Calculated properties

[r2SCAN meta-GGA] UO₃ (100) surface (space group P2₁2₁2₁), 7.8 Å thick film: electron affinity = 5.73 eV
[HISS] HfSn₂F₈, Pb-for-Sn substitution in a sheet, 1 in every 8 substituted (remark: doubtful): electron affinity = 1.28 eV
[r2SCAN+D3(BJ)] GaAl2N3 (space group I-4m2), (100) surface, 4.7 Å film: electron affinity = 3.55 eV
[HSE06+D3] Li₂TeCl₆ (space group P3̄1m), two-dimensional structure, 3-layer slab: electron affinity = 4.04 eV